Calculations on the (10-10) surface of Na3Sr3Sb2Bi (space group P-62m) (14.2 Å film) with HSE06 yield a valence band maximum below the vacuum level of 3.02 eV.

Calculations on the (100) surface of Li2BaSiTe4 (space group I-42m) (11.2 Å film) with LDA yield a valence band maximum below the vacuum level of 5.61 eV.

Calculations on a Rb₂LiAs(0 1 0) slab (space group No. 63) (film thickness 16.4 Å) with rMS-RPBEl yield a valence band maximum below the vacuum level of 2.25 eV.

With HSE06@PBE, we obtain for a corundum-type Ga₂O₃(0001) slab (film thickness 9.0 Å) a valence band maximum below the vacuum level of 7.98 eV.

With HISS, we obtain for a ScIn₃GaN₅(1 0 0) slab (space group No. 44) (film thickness 6.9 Å) (remark: doubtful: the cells may differ in a second way, such as a distortion that only some of them made, so their differences needn't come from the stated change) a valence band maximum below the vacuum level of 5.80 eV.

Calculations on the (110) surface of CsZnBr3 (space group C2/m) (7.7 Å film) with HSE06 yield a valence band maximum below the vacuum level of 7.29 eV.

Calculations on a Cd₃HgS₃Se(0 1 0) slab (space group No. 8) (film thickness 4.2 Å) with vdW-DF2 yield a valence band maximum below the vacuum level of 6.22 eV.

With rVV10, we obtain for a two-dimensional crystal of CuRuBr₆ (space group No. 12) (number of layers: 1) a valence band maximum below the vacuum level of 6.20 eV.